the aqueous cleavage of the Si-O bond of Si(OH)2F-OSiH3 (a cluster model of SiO2) by OH⁻ (6 further explicit waters, etchant at 1 mol/L, an alternative to the lowest path found, associative path) was studied in LC-ωPBE-D3(BJ)/SMD//B3LYP-D4 (remark: this method missed its lab check), where its overall free-energy barrier ΔG‡ (25 °C, largest climb from the reactants or any earlier minimum) equals 60.3 kJ/mol.
Within PBE0-D3(BJ)/SMD//B3LYP-D4, the aqueous cleavage of the Si-F bond of Si(OH)3-F by acid hydrolysis with H3O⁺ (6 further explicit waters, etchant at 1 mol/L, an alternative to the lowest path found, associative path) (remark: this method missed its lab check; probably too high, as the hydronium must stay beside the bond) is found to have an overall free-energy barrier ΔG‡ (25 °C, largest climb from the reactants or any earlier minimum) of 81.8 kJ/mol.
aqueous Si-O scission with HF2⁻ as the etching species (Si(OH)3-OSi(OSiH3)3 cluster for SiO2) (3 additional explicit water molecules, 1 M etchant, associative mechanism) was studied in PBE0-D3(BJ)/SMD//B3LYP-D4 (remark: this method missed its lab check), where its overall free-energy barrier ΔG‡ (25 °C, largest climb from the reactants or any earlier minimum) equals 56.1 kJ/mol and its log10 k (Eyring, per bond, k in s⁻¹, 25 °C, 1 M etchant) equals 3.0.
Within ωB97M-V/SMD//B3LYP-D4, the cleavage of the Si–Si bond in the Si cluster model SiH(SiH3)2-SiH3 by aqueous F⁻ (3 additional explicit water molecules, 1 M etchant, associative mechanism) (remark: this method missed its lab check) is found to have an overall free-energy barrier ΔG‡ (25 °C, largest climb from the reactants or any earlier minimum) of 109.8 kJ/mol, a log10 k (Eyring, per bond, k in s⁻¹, 25 °C, 1 M etchant) of -6.4 and a log_10 of the per-bond second-order Eyring rate constant (M⁻¹ s⁻¹) at 25 °C in the dilute limit of -6.4.
Within ωB97M-V/SMD//B3LYP-D4, HF-mediated Si–O bond hydrolysis in Si(OH)2F–OSi(OH)3 (SiO2 cluster model) in water (3 added explicit waters, c(etchant) = 1 mol/L, associative path instead of the lowest path located) (remark: this method missed its lab check) is found to have an overall free-energy barrier ΔG‡ (25 °C, largest climb from the reactants or any earlier minimum) of 62.1 kJ/mol.
aqueous Si-O scission with HF2⁻ as the etching species (SiF3-OSiH3 cluster for SiO2) (no added explicit water, 1 mol L⁻¹ etchant, associative reaction path) was studied in DLPNO-CCSD(T)/CBS//B3LYP-D4 plus ωB97M-V/SMD solvation (remark: this method missed its lab check; with so few waters the barrier may be far off), where its overall free-energy barrier ΔG‡ (25 °C, largest climb from the reactants or any earlier minimum) equals 70.4 kJ/mol and its log10 k (Eyring, per bond, k in s⁻¹, 25 °C, 1 M etchant) equals 0.5.
Si–C bond cleavage in the SiC or SiCO cluster model Si(OH)3-CH2Si(OH)3 by HF in aqueous solution (3 additional explicit water molecules, 1 M etchant, associative mechanism) was studied in PBE0-D3(BJ)/SMD//B3LYP-D4 (remark: this method missed its lab check), where its overall free-energy barrier ΔG‡ (25 °C, largest climb from the reactants or any earlier minimum) equals 141.7 kJ/mol and its log10 k (Eyring, per bond, k in s⁻¹, 25 °C, 1 M etchant) equals -12.0.
the aqueous oxidation of the Si-C bond of SiF3-CH2SiH3 (a cluster model of SiC or SiCO) by peracetic acid (3 further explicit waters, etchant at 1 mol/L, an alternative to the lowest path found, multistep oxidation) was studied in r²SCAN-D4/SMD//B3LYP-D4 (remark: this method missed its lab check), where its overall free-energy barrier ΔG‡ (25 °C, largest climb from the reactants or any earlier minimum) equals 63.9 kJ/mol.
the aqueous oxidation of the Si-P bond of SiH2(OH)-PH2 (a cluster model of phosphorus-doped silicon) by H2O2 with HF (3 further explicit waters, etchant at 1 mol/L, its parts already together, a second alternative to the lowest path found, multistep oxidation) was studied in PBE0-D3(BJ)/SMD//B3LYP-D4 (remark: this method missed its lab check), where its overall free-energy barrier ΔG‡ (25 °C, largest climb from the reactants or any earlier minimum) equals 85.3 kJ/mol.
F⁻-induced Ti–O bond scission in the TiO2 model cluster Ti(OH)F2-OTi(OH)3 in water (3 additional explicit water molecules, 1 M etchant, alternative to the lowest pathway found, incoming group binds to the metal first) was studied in ωB97M-V/SMD//B3LYP-D4 (remark: this method missed its lab check; rough, as a constrained structure stands in for a saddle; the metal has fewer neighbors than in many solids, so may react far more easily than its film; the metal may hold too few waters; ωB97M-V's barriers on metals are below measured ones; forms with a further bridge, which can be much lower, were left out), where its overall free-energy barrier ΔG‡ (25 °C, largest climb from the reactants or any earlier minimum) equals 44.2 kJ/mol.
the aqueous cleavage of the Si-O bond of Si(CH=CH2)(CH3)2-OSiH3 (a cluster model of a silylated oxide or low-k film) by F⁻ (3 further explicit waters, etchant at 1 mol/L, associative path) was studied in ωB97M-V/SMD//B3LYP-D4 (remark: this method missed its lab check), where its overall free-energy barrier ΔG‡ (25 °C, largest climb from the reactants or any earlier minimum) equals 82.8 kJ/mol, its log10 k (Eyring, per bond, k in s⁻¹, 25 °C, 1 M etchant) equals -1.7 and its log_10 of the per-bond second-order Eyring rate constant (M⁻¹ s⁻¹) at 25 °C in the dilute limit equals -1.7.
the aqueous cleavage of the Ge-O bond of Ge(GeH3)3-OGeH3 (a cluster model of germanium's native oxide) by HF with H3O⁺ (3 further explicit waters, etchant at 1 mol/L, its parts already together, associative path) was studied in r²SCAN-D4/SMD//B3LYP-D4 (remark: this method missed its lab check), where its overall free-energy barrier ΔG‡ (25 °C, largest climb from the reactants or any earlier minimum) equals 20.7 kJ/mol and its log10 of the per-bond transition state theory rate in s⁻¹ at 25 °C with 1 M preformed etchant complex equals 9.2.
the aqueous cleavage of the Si-Br bond of Si(SiH3)3-Br (a cluster model of silicon after a halogen's etch) by F⁻ (3 further explicit waters, etchant at 1 mol/L, associative path) was studied in r²SCAN-D4/SMD//B3LYP-D4 (remark: this method missed its lab check; rough, as its top isn't a saddle), where its overall free-energy barrier ΔG‡ (25 °C, largest climb from the reactants or any earlier minimum) equals 36.3 kJ/mol and its log10 k (Eyring, per bond, k in s⁻¹, 25 °C, 1 M etchant) equals 6.4.
Within r²SCAN-D4/SMD//B3LYP-D4, the wet-etch step in which HF in water breaks the Al-P bond of the AlP cluster model Al(OH)2(H2O)-PH2 (3 extra explicit H2O, [etchant] = 1 M, direct, adduct-free alternative to the lowest pathway found) (remark: this method missed its lab check; the metal has fewer neighbors than in many solids, so may react far more easily than its film; the metal may hold too few waters; ωB97M-V's barriers on metals are below measured ones) is found to have an overall free-energy barrier ΔG‡ (25 °C, largest climb from the reactants or any earlier minimum) of 43.2 kJ/mol.
the oxidation of the Ge–H bond in the SiGe cluster model GeH(SiH3)2–H by HO2⁻ in water (3 additional explicit water molecules, 1 M etchant, single-step oxidation) was studied in ωB97M-V/SMD//B3LYP-D4 (remark: this method missed its lab check; probably too high, as this functional overestimates saddles with a long O-O bond; ωB97M-V's barriers for Ge and SiGe are far above those from measured etch rates), where its overall free-energy barrier ΔG‡ (25 °C, largest climb from the reactants or any earlier minimum) equals 131.4 kJ/mol, its log10 k (Eyring, per bond, k in s⁻¹, 25 °C, 1 M etchant) equals -10.2 and its log_10 of the per-bond second-order Eyring rate constant (M⁻¹ s⁻¹) at 25 °C in the dilute limit equals -10.2.
Within r²SCAN-D4/SMD//B3LYP-D4, the attack of aqueous OH⁻, accompanied by N(CH3)4⁺, that breaks the Ge–Ge bond of the Ge cluster model GeH2(OH)-GeH3 (with 3 extra water molecules treated explicitly, 1 mol L⁻¹ preassembled etchant, via an associative pathway) (remark: this method missed its lab check; ωB97M-V's barriers for Ge and SiGe are far above those from measured etch rates) is found to have an overall free-energy barrier ΔG‡ (25 °C, largest climb from the reactants or any earlier minimum) of 64.4 kJ/mol and a log10 of the per-bond transition state theory rate in s⁻¹ at 25 °C with 1 M preformed etchant complex of 1.5.
the wet-etch step in which OH⁻, with N(CH3)4⁺ present, breaks the Si-Si bond of SiF2-Si on an edge of a ten-atom silicon cluster terminated by H (cluster model of the (100) Si face), in aqueous solution (associative route in 1 M pre-associated etchant with 3 extra explicit solvent waters, an alternative to the lowest-lying route located) was studied in r²SCAN-D4/SMD//B3LYP-D4 (remark: this method missed its lab check; rough, as a constrained structure stands in for a saddle), where its overall free-energy barrier ΔG‡ (25 °C, largest climb from the reactants or any earlier minimum) equals 42.3 kJ/mol.
Within r²SCAN-D4/SMD//B3LYP-D4, hydrolytic cleavage of the silicon–oxygen bond of the SiO2 model compound Si(OSiH3)F2-OSiH3 by H3O⁺ in aqueous acid (with 1 more explicit water and 1 M etchant, adduct-forming associative path) (remark: this method missed its lab check; with so few waters the barrier may be far off) is found to have an overall free-energy barrier ΔG‡ (25 °C, largest climb from the reactants or any earlier minimum) of 104.9 kJ/mol and a log10 k (Eyring, per bond, k in s⁻¹, 25 °C, 1 M etchant) of -5.6.
Within LC-ωPBE-D3(BJ)/SMD//B3LYP-D4, the wet-etch cleavage of the Si–O linkage of the Si cluster SiH(SiH3)2–OH by water in aqueous medium (competing associative path, not the lowest found, 3 extra explicit waters, pure water) (remark: this method missed its lab check) is found to have an overall free-energy barrier ΔG‡ (25 °C, largest climb from the reactants or any earlier minimum) of 97.4 kJ/mol.
the Si–H cleavage reaction of SiH(OH)2-H with OH⁻ in water (3 additional explicit water molecules, 1 M etchant, associative mechanism) was studied in ωB97M-V/SMD//B3LYP-D4 (remark: this method missed its lab check), where its overall free-energy barrier ΔG‡ (25 °C, largest climb from the reactants or any earlier minimum) equals 45.8 kJ/mol, its log10 k (Eyring, per bond, k in s⁻¹, 25 °C, 1 M etchant) equals 4.8 and its log_10 of the per-bond second-order Eyring rate constant (M⁻¹ s⁻¹) at 25 °C in the dilute limit equals 5.9.
water attack on cluster-modeled ScN (Sc(OH)F(H2O)-NHSc(OH)2(H2O)) with Sc-N bond rupture in aqueous solution (hydrolysis in pure H₂O, 3 explicit waters in addition to the reactants) was studied in PBE0-D3(BJ)/SMD//B3LYP-D4 (remark: this method missed its lab check; the metal has fewer neighbors than in many solids, so may react far more easily than its film; the metal may hold too few waters; ωB97M-V's barriers on metals are below measured ones; forms with a further bridge, which can be much lower, were left out), where its overall free-energy barrier ΔG‡ (25 °C, largest climb from the reactants or any earlier minimum) equals 47.1 kJ/mol and its log10(k_Eyring/s⁻¹) per bond at 25 °C in pure water equals 4.5.
Within LC-ωPBE-D3(BJ)/SMD//B3LYP-D4, the aqueous cleavage of the Si-Br bond of SiH3-Br by HF2⁻ (3 further explicit waters, etchant at 1 mol/L, associative path) (remark: this method missed its lab check; rough, as its top isn't a saddle) is found to have an overall free-energy barrier ΔG‡ (25 °C, largest climb from the reactants or any earlier minimum) of 26.1 kJ/mol and a log10 k (Eyring, per bond, k in s⁻¹, 25 °C, 1 M etchant) of 8.2.
Within ωB97M-V/SMD//B3LYP-D4, the wet-etch step in which HF in water breaks the Si-N bond of the SiCN cluster model SiF3-NHCH3 (3 additional explicit water molecules, 1 M etchant, associative mechanism) (remark: this method missed its lab check; ωB97M-V's Si-N barriers are far below those from measured etch rates) is found to have an overall free-energy barrier ΔG‡ (25 °C, largest climb from the reactants or any earlier minimum) of 77.9 kJ/mol and a log10 k (Eyring, per bond, k in s⁻¹, 25 °C, 1 M etchant) of -0.9.
Si–N bond cleavage by H3PO4 together with H3O⁺ in the silicon nitride cluster model SiF3-N(SiH3)2 in aqueous solution (with 3 extra water molecules treated explicitly, 1 mol L⁻¹ preassembled etchant, via an associative pathway) was studied in r²SCAN-D4/SMD//B3LYP-D4 (remark: this method missed its lab check; ωB97M-V's Si-N barriers are far below those from measured etch rates), where its overall free-energy barrier ΔG‡ (25 °C, largest climb from the reactants or any earlier minimum) equals 43.0 kJ/mol and its log10 of the per-bond transition state theory rate in s⁻¹ at 25 °C with 1 M preformed etchant complex equals 5.3.
Within PBE0-D3(BJ)/SMD//B3LYP-D4, the aqueous acid etch step on an oxidized Sn nitride surface (cluster SnF3-NHSn(OH)3, Sn-N bond hydrolyzed with H3O⁺) (hydrolytic pathway, 1 M etchant, 3 added explicit waters) (remark: this method missed its lab check; the metal has fewer neighbors than in many solids, so may react far more easily than its film; the metal may hold too few waters; ωB97M-V's barriers on metals are below measured ones; forms with a further bridge, which can be much lower, were left out) is found to have an overall free-energy barrier ΔG‡ (25 °C, largest climb from the reactants or any earlier minimum) of 88.8 kJ/mol and a log10 k (Eyring, per bond, k in s⁻¹, 25 °C, 1 M etchant) of -2.8.
the aqueous cleavage of the W-O bond of WO2(OH)-OWO2OH (a cluster model of WO3) by F⁻ (6 further explicit waters, etchant at 1 mol/L, a path on which the metal first binds the new group) was studied in ωB97M-V/SMD//B3LYP-D4 (remark: this method missed its lab check; the metal has fewer neighbors than in many solids, so may react far more easily than its film; the metal may hold too few waters; ωB97M-V's barriers on metals are below measured ones; forms with a further bridge, which can be much lower, were left out), where its overall free-energy barrier ΔG‡ (25 °C, largest climb from the reactants or any earlier minimum) equals 46.0 kJ/mol and its log10 k (Eyring, per bond, k in s⁻¹, 25 °C, 1 M etchant) equals 4.7.
the aqueous reaction between HCl and Ge(OH)3-Cl that breaks the Ge–Cl bond (with 3 extra water molecules treated explicitly, 1 mol L⁻¹ preassembled etchant, via an associative pathway) was studied in ωB97M-V/SMD//B3LYP-D4 (remark: this method missed its lab check), where its overall free-energy barrier ΔG‡ (25 °C, largest climb from the reactants or any earlier minimum) equals 25.1 kJ/mol and its log10 of the per-bond transition state theory rate in s⁻¹ at 25 °C with 1 M preformed etchant complex equals 8.4.
water attack on cluster-modeled SiO2 (Si(OH)F2-OSiH3) with Si-O bond rupture in aqueous solution (competing associative path, not the lowest found, 6 extra explicit waters, pure water) was studied in ωB97M-V/C-PCM//B3LYP-D4 (remark: this method missed its lab check), where its overall free-energy barrier ΔG‡ (25 °C, largest climb from the reactants or any earlier minimum) equals 44.9 kJ/mol.
Within LC-ωPBE-D3(BJ)/SMD//B3LYP-D4, attack by H2PO4⁻(aq) on the SiON model cluster Si(OSiH3)(NH2)2-NHSiH3 with rupture of the Si–N bond (3 additional explicit water molecules, 1 M etchant, associative mechanism) (remark: this method missed its lab check; ωB97M-V's Si-N barriers are far below those from measured etch rates) is found to have an overall free-energy barrier ΔG‡ (25 °C, largest climb from the reactants or any earlier minimum) of 34.7 kJ/mol and a log10 k (Eyring, per bond, k in s⁻¹, 25 °C, 1 M etchant) of 6.7.
the aqueous cleavage of the Si-H bond of Si-H on the dimer of a nine-atom cage cut from Si(100) and capped with H (a cluster model of silicon) by F⁻ with NH4⁺ (with 3 extra water molecules treated explicitly, 1 mol L⁻¹ preassembled etchant, via an associative pathway) was studied in ωB97M-V/C-PCM//B3LYP-D4 (remark: this method missed its lab check), where its overall free-energy barrier ΔG‡ (25 °C, largest climb from the reactants or any earlier minimum) equals 121.4 kJ/mol and its log10 of the per-bond transition state theory rate in s⁻¹ at 25 °C with 1 M preformed etchant complex equals -8.5.
Within ωB97M-V/SMD//B3LYP-D4, Si-H oxidation in Si(OSiH3)(SiH3)2-H by H2O2 with HCl in water (Si native oxide cluster model) (nonconcerted oxidation, 3 additional explicit H₂O, 1 M preformed etchant complex) (remark: this method missed its lab check) is found to have an overall free-energy barrier ΔG‡ (25 °C, largest climb from the reactants or any earlier minimum) of 118.5 kJ/mol and a log10 of the per-bond transition state theory rate in s⁻¹ at 25 °C with 1 M preformed etchant complex of -8.0.
Within DLPNO-CCSD(T)/CBS//B3LYP-D4 plus ωB97M-V/SMD solvation, the wet-etch cleavage of the Si–O linkage of the Si cluster Si(SiH3)3–OH by water in aqueous medium (3 further explicit waters, in pure water, a second alternative to the lowest path found, associative path) (remark: this method missed its lab check) is found to have an overall free-energy barrier ΔG‡ (25 °C, largest climb from the reactants or any earlier minimum) of 119.3 kJ/mol.